DFT results

cubic gallium antimonide, Ag interstitial by DFT-HSE06 → shortest Ag–Ga bond length, q = +1 2.72 Å